Relaxed structures from a DFT study of Zn at the coincidence interface of Mo(110) with Ru(0001)

They can include metastable forms and reference structures, such as a clean host or a free molecule. Learned potentials proposed many of the starting structures, and made any amorphous part.

A periodic cell (Mo89Ru64Zn), relaxed in r2SCAN with the first 31 atoms held:
154
Lattice="-5.4571 -7.7175 0 11.8238 -2.5725 0 -0.0549 -0.0776 21.9907" pbc="T T T"
Ru -0.762 -8.306 18.39
Ru -5.352 -7.652 18.4
Ru 6.519 -7.525 18.443
Ru 1.784 -7.045 18.424
Ru 4.373 -6.079 18.427
Ru -0.421 -5.485 18.424
Ru 6.842 -4.699 18.4
Ru 9.372 -3.754 18.443
Ru 4.514 -3.25 18.439
Ru -0.374 -2.723 18.427
Ru 2.247 -1.646 18.439
Ru 4.053 -8.742 18.524
Ru -2.884 -6.584 18.488
Ru 9.046 -6.485 18.524
Ru 7.026 -2.016 18.488
Ru 2.083 -4.283 18.559
Mo -3.232 -7.916 20.695
Mo 2.267 -7.928 20.73
Mo 4.991 -7.882 20.741
Mo 7.729 -7.918 20.704
Mo -0.415 -7.815 20.73
Mo 1.317 -5.367 20.724
Mo 6.768 -5.431 20.709
Mo -1.415 -5.324 20.73
Mo 4.039 -5.251 20.724
Mo 9.545 -5.314 20.741
Mo 0.518 -2.761 20.724
Mo 5.887 -2.788 20.695
Mo 11.262 -2.821 20.709
Mo 3.181 -2.73 20.727
Mo 8.598 -2.744 20.704
Mo -2.245 -6.537 0.949
Mo 1.399 -9.113 0.951
Mo 4.122 -9.118 0.958
Mo 6.85 -9.121 0.954
Mo 0.493 -6.531 0.982
Mo 3.212 -6.531 0.965
Mo 5.944 -6.545 0.966
Mo 8.667 -6.543 0.958
Mo -0.412 -3.967 0.963
Mo 2.31 -3.957 0.971
Mo 5.04 -3.964 0.954
Mo 7.754 -3.971 0.951
Mo 10.486 -3.971 0.966
Mo 1.399 -1.386 0.955
Mo 4.132 -1.383 0.952
Mo -3.144 -7.823 3.187
Mo -0.419 -7.815 3.182
Mo 2.311 -7.821 3.184
Mo 5.034 -7.82 3.184
Mo 7.765 -7.825 3.186
Mo 6.856 -5.252 3.18
Mo -1.332 -5.245 3.185
Mo 1.403 -5.245 3.192
Mo 4.131 -5.244 3.184
Mo 9.588 -5.249 3.178
Mo 0.493 -2.67 3.187
Mo 3.223 -2.67 3.185
Mo 5.944 -2.673 3.187
Mo 8.674 -2.679 3.182
Mo 11.403 -2.677 3.182
Mo 1.4 -9.101 5.406
Mo 4.131 -9.1 5.406
Mo 6.859 -9.105 5.403
Mo -2.234 -6.533 5.416
Mo 0.493 -6.527 5.411
Mo 3.228 -6.528 5.426
Mo 5.946 -6.528 5.411
Mo 8.681 -6.53 5.407
Mo -0.412 -3.954 5.418
Mo 2.317 -3.952 5.418
Mo 5.042 -3.956 5.413
Mo 7.766 -3.957 5.409
Mo 10.495 -3.962 5.411
Mo 1.406 -1.383 5.415
Mo 4.126 -1.376 5.433
Mo -0.406 -7.81 7.619
Mo 2.314 -7.806 7.634
Mo 5.065 -7.829 7.637
Mo 7.783 -7.793 7.609
Mo -1.318 -5.229 7.637
Mo 1.408 -5.227 7.641
Mo 4.135 -5.234 7.646
Mo 6.864 -5.244 7.634
Mo 9.594 -5.236 7.623
Mo 0.502 -2.665 7.644
Mo 8.669 -2.661 7.62
Mo 11.397 -2.683 7.625
Mo -3.176 -7.789 7.677
Mo 3.235 -2.661 7.653
Mo 5.956 -2.669 7.65
Mo 4.126 -9.047 9.846
Mo 0.473 -6.556 9.836
Mo 5.968 -6.619 9.845
Mo 7.774 -3.962 9.839
Mo 10.427 -3.923 9.842
Zn 6.898 -9.158 9.854
Mo 1.431 -9.149 9.876
Mo -2.234 -6.515 9.864
Mo 3.246 -6.472 9.865
Mo 8.713 -6.516 9.863
Mo 2.317 -3.962 9.899
Mo 5.037 -3.986 9.89
Mo -0.359 -3.906 9.876
Mo 1.415 -1.436 9.895
Mo 4.187 -1.282 9.853
Ru 8.093 -7.76 12.041
Ru 1.153 -5.59 12.044
Ru 8.635 -2.364 12.03
Ru 5.639 -8.869 12.123
Ru -3.878 -7.857 12.094
Ru 3.641 -4.593 12.143
Ru 6.173 -3.365 12.1
Ru 1.27 -2.925 12.149
Ru 3.741 -1.936 12.147
Ru 0.806 -8.317 12.154
Ru 3.373 -7.355 12.162
Ru -1.305 -6.829 12.152
Ru 5.841 -6.023 12.18
Ru 8.372 -5.008 12.155
Ru -1.245 -4.1 12.16
Ru -0.814 -1.328 12.192
Ru 6.381 -10.265 14.237
Ru -0.736 -8.276 14.238
Ru 6.552 -7.558 14.238
Ru 1.791 -7.071 14.23
Ru -2.944 -6.597 14.243
Ru -0.448 -5.49 14.236
Ru 9.331 -3.729 14.242
Ru 7.044 -2.069 14.242
Ru 2.205 -1.619 14.24
Ru 4.084 -8.749 14.26
Ru 9.031 -6.484 14.262
Ru 4.288 -6.002 14.264
Ru 6.828 -4.801 14.255
Ru 2.048 -4.336 14.273
Ru 4.547 -3.278 14.252
Ru -0.278 -2.785 14.262
Ru 5.649 -8.846 16.338
Ru 0.871 -8.364 16.331
Ru -3.836 -7.884 16.302
Ru 8.136 -7.757 16.314
Ru 3.367 -7.297 16.347
Ru -1.363 -6.787 16.326
Ru 5.913 -6.097 16.334
Ru 1.143 -5.613 16.298
Ru 8.421 -5.022 16.339
Ru 3.624 -4.562 16.342
Ru -1.188 -4.077 16.349
Ru 10.921 -3.845 16.33
Ru 6.12 -3.34 16.303
Ru 1.304 -2.921 16.337
Ru 8.617 -2.301 16.313
Ru 3.803 -1.845 16.306

A slab (Mo89Ru64Zn), relaxed in r2SCAN with the first 31 atoms held:
154
Lattice="-5.4571 -7.7175 0 11.8238 -2.5725 0 0 0 32.57" pbc="T T F"
Ru -0.761 -8.306 12.695
Ru -5.352 -7.652 12.705
Ru 6.519 -7.525 12.748
Ru 1.785 -7.045 12.729
Ru 4.373 -6.079 12.733
Ru -0.421 -5.485 12.729
Ru 6.843 -4.699 12.705
Ru 9.372 -3.754 12.748
Ru 4.515 -3.25 12.744
Ru -0.373 -2.723 12.733
Ru 2.247 -1.647 12.744
Ru 4.053 -8.742 12.829
Ru -2.884 -6.584 12.793
Ru 9.047 -6.485 12.829
Ru 7.027 -2.016 12.793
Ru 2.083 -4.283 12.865
Mo -3.232 -7.916 15
Mo 2.268 -7.928 15.035
Mo 4.991 -7.882 15.046
Mo 7.729 -7.918 15.009
Mo -0.414 -7.815 15.035
Mo 1.317 -5.367 15.029
Mo 6.769 -5.432 15.014
Mo -1.415 -5.324 15.035
Mo 4.04 -5.251 15.029
Mo 9.545 -5.314 15.046
Mo 0.519 -2.761 15.029
Mo 5.887 -2.788 15
Mo 11.263 -2.821 15.014
Mo 3.182 -2.73 15.032
Mo 8.598 -2.745 15.009
Ru 5.663 -8.872 6.511
Ru 0.883 -8.382 6.509
Ru -3.888 -7.896 6.504
Ru 8.158 -7.74 6.501
Ru 3.388 -7.262 6.51
Ru -1.378 -6.783 6.509
Ru 5.893 -6.131 6.517
Ru 1.119 -5.647 6.506
Ru 8.392 -5.01 6.512
Ru 3.622 -4.539 6.5
Ru -1.158 -4.05 6.51
Ru 10.896 -3.88 6.517
Ru 6.125 -3.402 6.503
Ru 1.332 -2.921 6.5
Ru 8.626 -2.281 6.501
Ru 3.842 -1.798 6.5
Ru 4.069 -8.707 8.544
Ru -0.704 -8.227 8.518
Ru 6.582 -7.569 8.536
Ru 1.803 -7.082 8.524
Ru -2.963 -6.595 8.53
Ru 4.302 -5.974 8.529
Ru -0.46 -5.483 8.524
Ru 6.815 -4.826 8.519
Ru 2.04 -4.348 8.531
Ru -2.748 -3.888 8.544
Ru 9.312 -3.711 8.536
Ru 4.531 -3.246 8.519
Ru -0.248 -2.756 8.528
Ru 7.045 -2.096 8.53
Ru 2.247 -1.632 8.518
Ru -0.004 -0.004 8.519
Ru 5.652 -8.851 10.637
Ru 0.877 -8.368 10.634
Ru -3.838 -7.896 10.604
Ru 8.15 -7.75 10.628
Ru 3.375 -7.274 10.642
Ru -1.364 -6.782 10.634
Ru 5.911 -6.1 10.632
Ru 1.142 -5.616 10.608
Ru 8.412 -5.015 10.637
Ru 3.627 -4.55 10.639
Ru -1.166 -4.063 10.642
Ru 6.111 -3.355 10.604
Ru 1.317 -2.92 10.638
Ru 8.619 -2.291 10.629
Ru 3.819 -1.828 10.597
Ru -0.904 -1.281 10.632
Mo 6.792 -9.202 17.247
Mo -2.3 -6.623 17.238
Mo 7.7 -4.058 17.246
Mo 4.983 -4.046 17.249
Mo 1.34 -1.469 17.248
Mo 4.074 -1.465 17.247
Mo 6.798 -1.479 17.243
Mo 4.067 -9.2 17.254
Mo 0.432 -6.615 17.277
Mo 3.157 -6.616 17.259
Mo 5.883 -6.624 17.251
Mo 8.609 -6.627 17.256
Mo 10.43 -4.052 17.26
Mo -0.474 -4.048 17.259
Mo 2.252 -4.043 17.261
Mo -3.212 -7.906 19.478
Mo -0.478 -7.905 19.468
Mo 2.251 -7.912 19.471
Mo 4.98 -7.91 19.478
Mo 7.705 -7.912 19.46
Mo -1.397 -5.331 19.477
Mo 1.34 -5.336 19.477
Mo 4.068 -5.332 19.471
Mo 6.797 -5.342 19.472
Mo 9.526 -5.333 19.481
Mo 0.433 -2.762 19.473
Mo 3.161 -2.759 19.47
Mo 5.888 -2.763 19.472
Mo 8.61 -2.764 19.471
Mo 11.339 -2.769 19.475
Mo 4.064 -9.193 21.701
Mo 6.797 -9.193 21.713
Mo -2.303 -6.622 21.702
Mo 0.43 -6.622 21.695
Mo 3.157 -6.622 21.699
Mo 5.891 -6.624 21.702
Mo 8.612 -6.622 21.713
Mo -0.475 -4.051 21.703
Mo 10.434 -4.05 21.691
Mo 2.244 -4.045 21.712
Mo 4.981 -4.05 21.694
Mo 7.706 -4.045 21.703
Mo 1.339 -1.478 21.701
Mo 4.066 -1.478 21.699
Mo 6.799 -1.481 21.709
Mo -0.481 -7.908 23.939
Mo 2.244 -7.905 23.935
Mo 4.967 -7.904 23.948
Mo 9.52 -5.352 23.921
Mo -1.38 -5.342 23.947
Mo 1.344 -5.337 23.936
Mo 4.068 -5.338 23.94
Mo 3.166 -2.767 23.933
Mo 5.88 -2.759 23.936
Mo 11.348 -2.747 23.922
Mo -3.2 -7.917 23.95
Mo 7.706 -7.908 23.959
Mo 6.788 -5.326 23.95
Mo 8.649 -2.788 23.966
Mo 0.394 -2.739 23.968
Mo 4.034 -9.141 26.048
Mo -0.446 -4.103 26.048
Mo 7.642 -4.025 26.049
Mo 1.405 -1.504 26.049
Mo 6.768 -9.216 26.051
Mo -2.296 -6.628 26.056
Mo 0.421 -6.638 26.073
Mo 3.167 -6.606 26.07
Mo 5.884 -6.615 26.057
Mo 8.643 -6.599 26.052
Mo 4.96 -4.062 26.076
Mo 2.243 -4.044 26.064
Mo 4.085 -1.464 26.076
Mo 6.798 -1.484 26.062
Zn 10.435 -4.049 26.233

A slab (Mo90Ru64Zn), relaxed in r2SCAN with the first 31 atoms held:
155
Lattice="-5.4571 -7.7175 0 11.8238 -2.5725 0 0 0 32.57" pbc="T T F"
Ru -0.761 -8.306 12.695
Ru -5.352 -7.652 12.705
Ru 6.519 -7.525 12.748
Ru 1.785 -7.045 12.729
Ru 4.373 -6.079 12.733
Ru -0.421 -5.485 12.729
Ru 6.843 -4.699 12.705
Ru 9.372 -3.754 12.748
Ru 4.515 -3.25 12.744
Ru -0.373 -2.723 12.733
Ru 2.247 -1.647 12.744
Ru 4.053 -8.742 12.829
Ru -2.884 -6.584 12.793
Ru 9.047 -6.485 12.829
Ru 7.027 -2.016 12.793
Ru 2.083 -4.283 12.865
Mo -3.232 -7.916 15
Mo 2.268 -7.928 15.035
Mo 4.991 -7.882 15.046
Mo 7.729 -7.918 15.009
Mo -0.414 -7.815 15.035
Mo 1.317 -5.367 15.029
Mo 6.769 -5.432 15.014
Mo -1.415 -5.324 15.035
Mo 4.04 -5.251 15.029
Mo 9.545 -5.314 15.046
Mo 0.519 -2.761 15.029
Mo 5.887 -2.788 15
Mo 11.263 -2.821 15.014
Mo 3.182 -2.73 15.032
Mo 8.598 -2.745 15.009
Zn 5.399 -1.986 4.543
Ru 5.659 -8.876 6.508
Ru 0.92 -8.343 6.498
Ru -3.884 -7.897 6.506
Ru 8.158 -7.743 6.5
Ru 3.395 -7.269 6.511
Ru -1.373 -6.787 6.506
Ru 5.894 -6.132 6.518
Ru 1.111 -5.646 6.507
Ru 8.396 -5.007 6.513
Ru 3.628 -4.533 6.493
Ru -1.159 -4.058 6.508
Ru 10.895 -3.88 6.514
Ru 6.155 -3.461 6.491
Ru 1.335 -2.924 6.501
Ru 8.624 -2.28 6.498
Ru 3.77 -1.79 6.492
Ru 4.074 -8.709 8.545
Ru -0.704 -8.228 8.517
Ru 6.581 -7.573 8.534
Ru 1.809 -7.077 8.53
Ru -2.964 -6.591 8.529
Ru 4.3 -5.976 8.528
Ru -0.462 -5.48 8.525
Ru 6.824 -4.838 8.53
Ru 2.039 -4.353 8.528
Ru -2.748 -3.888 8.541
Ru 9.319 -3.712 8.536
Ru 4.531 -3.25 8.516
Ru -0.251 -2.758 8.526
Ru 7.047 -2.098 8.53
Ru 2.23 -1.63 8.532
Ru -0.003 -0.005 8.517
Ru 5.653 -8.853 10.638
Ru 0.877 -8.369 10.628
Ru -3.839 -7.89 10.608
Ru 8.15 -7.749 10.63
Ru 3.375 -7.274 10.643
Ru -1.364 -6.783 10.63
Ru 5.909 -6.102 10.632
Ru 1.141 -5.616 10.609
Ru 8.414 -5.015 10.64
Ru 3.627 -4.549 10.634
Ru -1.167 -4.064 10.643
Ru 6.11 -3.355 10.598
Ru 1.317 -2.924 10.64
Ru 8.619 -2.291 10.626
Ru 3.822 -1.831 10.591
Ru -0.903 -1.281 10.633
Mo 6.792 -9.203 17.245
Mo -2.302 -6.62 17.243
Mo 7.699 -4.057 17.245
Mo 4.982 -4.046 17.247
Mo 1.341 -1.47 17.248
Mo 4.075 -1.466 17.246
Mo 6.799 -1.479 17.243
Mo 4.066 -9.2 17.253
Mo 0.434 -6.617 17.275
Mo 3.156 -6.614 17.258
Mo 5.886 -6.626 17.256
Mo 8.61 -6.626 17.254
Mo 10.431 -4.053 17.256
Mo -0.472 -4.048 17.258
Mo 2.252 -4.043 17.262
Mo -3.209 -7.908 19.474
Mo -0.478 -7.905 19.468
Mo 2.252 -7.911 19.474
Mo 4.977 -7.908 19.474
Mo 7.706 -7.912 19.471
Mo -1.394 -5.333 19.473
Mo 1.339 -5.336 19.479
Mo 4.069 -5.332 19.471
Mo 6.794 -5.34 19.468
Mo 9.525 -5.335 19.474
Mo 0.432 -2.761 19.472
Mo 3.162 -2.759 19.472
Mo 5.887 -2.763 19.474
Mo 8.612 -2.765 19.47
Mo 11.341 -2.766 19.468
Mo 1.337 -9.195 21.7
Mo 4.069 -9.195 21.702
Mo 6.796 -9.194 21.703
Mo -2.298 -6.624 21.7
Mo 0.43 -6.622 21.702
Mo 3.159 -6.622 21.706
Mo 5.886 -6.622 21.701
Mo 8.614 -6.621 21.703
Mo 10.435 -4.05 21.701
Mo -0.48 -4.049 21.705
Mo 2.249 -4.049 21.703
Mo 4.98 -4.05 21.701
Mo 7.707 -4.049 21.703
Mo 1.338 -1.474 21.701
Mo 4.068 -1.477 21.706
Mo -3.209 -7.907 23.945
Mo -0.48 -7.909 23.945
Mo 2.249 -7.908 23.945
Mo 4.977 -7.91 23.946
Mo 7.706 -7.908 23.944
Mo -1.389 -5.336 23.945
Mo 1.34 -5.334 23.946
Mo 4.068 -5.336 23.946
Mo 6.797 -5.335 23.946
Mo 9.524 -5.336 23.945
Mo 0.43 -2.763 23.946
Mo 3.158 -2.763 23.943
Mo 5.888 -2.763 23.946
Mo 8.615 -2.763 23.944
Mo 11.344 -2.762 23.946
Mo 1.34 -9.195 26.067
Mo 4.069 -9.194 26.069
Mo 6.795 -9.194 26.068
Mo -2.299 -6.622 26.067
Mo 0.43 -6.622 26.069
Mo 3.158 -6.622 26.067
Mo 5.888 -6.622 26.068
Mo 8.616 -6.621 26.069
Mo 2.247 -4.051 26.07
Mo 7.707 -4.05 26.068
Mo -0.479 -4.049 26.067
Mo 4.976 -4.049 26.067
Mo 10.433 -4.048 26.068
Mo 1.341 -1.478 26.067
Mo 4.068 -1.476 26.067

A slab (Mo90Ru64Zn), relaxed in r2SCAN with the first 31 atoms held:
155
Lattice="-5.4571 -7.7175 0 11.8238 -2.5725 0 0 0 32.57" pbc="T T F"
Ru -0.761 -8.306 12.695
Ru -5.352 -7.652 12.705
Ru 6.519 -7.525 12.748
Ru 1.785 -7.045 12.729
Ru 4.373 -6.079 12.733
Ru -0.421 -5.485 12.729
Ru 6.843 -4.699 12.705
Ru 9.372 -3.754 12.748
Ru 4.515 -3.25 12.744
Ru -0.373 -2.723 12.733
Ru 2.247 -1.647 12.744
Ru 4.053 -8.742 12.829
Ru -2.884 -6.584 12.793
Ru 9.047 -6.485 12.829
Ru 7.027 -2.016 12.793
Ru 2.083 -4.283 12.865
Mo -3.232 -7.916 15
Mo 2.268 -7.928 15.035
Mo 4.991 -7.882 15.046
Mo 7.729 -7.918 15.009
Mo -0.414 -7.815 15.035
Mo 1.317 -5.367 15.029
Mo 6.769 -5.432 15.014
Mo -1.415 -5.324 15.035
Mo 4.04 -5.251 15.029
Mo 9.545 -5.314 15.046
Mo 0.519 -2.761 15.029
Mo 5.887 -2.788 15
Mo 11.263 -2.821 15.014
Mo 3.182 -2.73 15.032
Mo 8.598 -2.745 15.009
Zn 6.364 -10.287 4.569
Ru 5.626 -8.812 6.501
Ru 0.881 -8.381 6.507
Ru -3.811 -7.912 6.492
Ru 8.156 -7.739 6.499
Ru 3.395 -7.266 6.512
Ru -1.381 -6.792 6.51
Ru 5.885 -6.137 6.518
Ru 1.115 -5.645 6.502
Ru 8.39 -5.003 6.511
Ru 3.624 -4.542 6.5
Ru -1.148 -4.047 6.51
Ru 10.857 -3.931 6.505
Ru 6.129 -3.405 6.499
Ru 1.331 -2.926 6.497
Ru 8.621 -2.285 6.5
Ru 3.838 -1.79 6.502
Ru -0.699 -8.229 8.519
Ru 6.588 -7.562 8.543
Ru 1.799 -7.08 8.521
Ru -2.958 -6.585 8.537
Ru 4.298 -5.97 8.529
Ru -0.458 -5.487 8.527
Ru 6.812 -4.825 8.522
Ru 2.039 -4.349 8.524
Ru -2.75 -3.89 8.537
Ru 9.303 -3.711 8.543
Ru 4.535 -3.248 8.517
Ru -0.244 -2.765 8.537
Ru 7.043 -2.096 8.525
Ru 2.251 -1.645 8.528
Ru -0.005 -0.008 8.499
Ru 4.056 -8.707 8.556
Ru 5.654 -8.853 10.628
Ru 0.877 -8.368 10.636
Ru -3.839 -7.895 10.596
Ru 8.148 -7.751 10.631
Ru 3.371 -7.271 10.644
Ru -1.364 -6.784 10.634
Ru 5.909 -6.1 10.632
Ru 1.145 -5.615 10.609
Ru 8.413 -5.019 10.637
Ru 3.625 -4.549 10.64
Ru -1.17 -4.063 10.643
Ru 6.11 -3.352 10.605
Ru 1.316 -2.921 10.642
Ru 8.618 -2.294 10.631
Ru 3.822 -1.829 10.598
Ru -0.905 -1.281 10.624
Mo 6.792 -9.203 17.246
Mo -2.302 -6.62 17.243
Mo 7.699 -4.057 17.245
Mo 4.982 -4.046 17.247
Mo 1.342 -1.47 17.248
Mo 4.075 -1.465 17.246
Mo 6.798 -1.479 17.244
Mo 4.066 -9.2 17.253
Mo 0.434 -6.617 17.275
Mo 3.156 -6.614 17.258
Mo 5.886 -6.626 17.256
Mo 8.611 -6.625 17.253
Mo 10.431 -4.053 17.256
Mo -0.472 -4.048 17.258
Mo 2.253 -4.042 17.262
Mo -3.209 -7.908 19.474
Mo -0.479 -7.905 19.468
Mo 2.252 -7.911 19.474
Mo 4.978 -7.908 19.474
Mo 7.705 -7.912 19.471
Mo -1.394 -5.333 19.473
Mo 1.339 -5.336 19.479
Mo 4.069 -5.333 19.471
Mo 6.794 -5.34 19.468
Mo 9.525 -5.335 19.474
Mo 0.432 -2.761 19.473
Mo 3.162 -2.759 19.472
Mo 5.887 -2.763 19.474
Mo 8.612 -2.765 19.47
Mo 11.34 -2.766 19.468
Mo 1.337 -9.195 21.7
Mo 4.069 -9.195 21.702
Mo 6.796 -9.194 21.703
Mo -2.298 -6.624 21.7
Mo 0.43 -6.622 21.702
Mo 3.159 -6.622 21.705
Mo 5.886 -6.622 21.701
Mo 8.614 -6.621 21.703
Mo 10.435 -4.05 21.701
Mo -0.48 -4.049 21.705
Mo 2.249 -4.049 21.703
Mo 4.98 -4.049 21.701
Mo 7.707 -4.049 21.703
Mo 1.338 -1.474 21.701
Mo 4.068 -1.477 21.706
Mo -3.209 -7.907 23.945
Mo -0.48 -7.909 23.945
Mo 2.249 -7.908 23.945
Mo 4.977 -7.91 23.946
Mo 7.706 -7.908 23.944
Mo -1.39 -5.336 23.945
Mo 1.34 -5.334 23.946
Mo 4.068 -5.336 23.946
Mo 6.797 -5.335 23.946
Mo 9.524 -5.336 23.945
Mo 0.43 -2.764 23.946
Mo 3.158 -2.763 23.943
Mo 5.888 -2.763 23.946
Mo 8.615 -2.763 23.944
Mo 11.344 -2.762 23.946
Mo 1.34 -9.194 26.067
Mo 4.069 -9.193 26.069
Mo 6.796 -9.194 26.068
Mo -2.299 -6.622 26.067
Mo 0.43 -6.622 26.069
Mo 3.158 -6.622 26.067
Mo 5.888 -6.622 26.068
Mo 8.616 -6.621 26.069
Mo 2.247 -4.051 26.07
Mo 7.707 -4.05 26.068
Mo -0.48 -4.049 26.067
Mo 4.976 -4.049 26.067
Mo 10.434 -4.048 26.068
Mo 1.341 -1.478 26.067
Mo 4.068 -1.476 26.067
